First-principles data

PBEsol predicts that CoZnNaH6 (No. 149) has a mean electronic relative permittivity of 4.645 and a long-wavelength refractive index (mean over directions) of 2.155.

PBEsol gives AlGaBAs3 (No. 8) (remark: doubtful) a mean electronic relative permittivity of 11.86 and a long-wavelength refractive index (mean over directions) of 3.443.

PBEsol gives RbAuSe (Cmcm) (-1% biaxial strain in the (001) plane) a mean electronic relative permittivity of 4.919, a long-wavelength refractive index (mean over directions) of 2.218 and a lowest optical phonon at the zone centre (negative if imaginary) of 11.06 cm⁻¹.

PBEsol gives TlCsSe (No. 129) (remark: doubtful) a mean electronic relative permittivity of 6.731 and a long-wavelength refractive index (mean over directions) of 2.595.

PBEsol predicts that YAgTe2 (C2/m) (remark: doubtful) has a mean electronic relative permittivity of 11.93 and a long-wavelength refractive index (mean over directions) of 3.454.

GAM gives Al3ScS4F4 (No. 156) a mean electronic relative permittivity of 3.298, a long-wavelength refractive index (mean over directions) of 1.816 and a birefringence (extraordinary less ordinary index) of -0.332.

PBEsol gives CsIn4I5 (R-3m) (remark: doubtful) a mean electronic relative permittivity of 6.480 and a long-wavelength refractive index (mean over directions) of 2.546.

PBEsol gives Pb2Mg2SSe3 (No. 156) a mean electronic relative permittivity of 6.664 and a long-wavelength refractive index (mean over directions) of 2.581.

PBEsol gives LiSeAsO (No. 8) (remark: doubtful) a mean electronic relative permittivity of 22.99 and a long-wavelength refractive index (mean over directions) of 4.794.

PBEsol gives NbTl2O3F (No. 107) a mean electronic relative permittivity of 5.690 and a long-wavelength refractive index (mean over directions) of 2.385.

PBEsol predicts that RbTe (No. 55) (uniaxial ε_[100] = +2.4%, ε_⊥ = 0) (remark: doubtful) has a mean electronic relative permittivity of 6.532 and a long-wavelength refractive index (mean over directions) of 2.556.

PBEsol gives LiHTe (No. 26) a mean electronic relative permittivity of 4.266, a long-wavelength refractive index (mean over directions) of 2.065 and a lowest optical phonon at the zone centre (negative if imaginary) of 22.26 cm⁻¹.